Computed values

When Zr_Si near the interface of amorphous SiO2 capped with orthorhombic Hf0.5Zr0.5O2(100) (1.1 Å into the amorphous SiO2 from interface 1, at a site bonded to 4 O) is calculated with TASK (remark: one site in one model; a metastable level in HSE06; involves a charge at which the stack's own anions bond to each other; the same calculation in HSE06 missed its lab check), the trap energy above the o-Hf0.5Zr0.5O2 valence band maximum, +2/+1 transition is 0.92 eV. When the V_O + 2H defect close to the orthorhombic Hf0.5Zr0.5O2(100)/amorphous Al2O3 interface (0.7 Å into the amorphous Al2O3 from interface 1) is calculated with TASK (remark: one site in one model; a metastable level in HSE06; the same calculation in HSE06 missed its lab check), the trap energy above the o-Hf0.5Zr0.5O2 valence band maximum, +2/+1 transition is 4.67 eV and the trap energy above the o-Hf0.5Zr0.5O2 valence band maximum, +1/0 transition is 1.79 eV.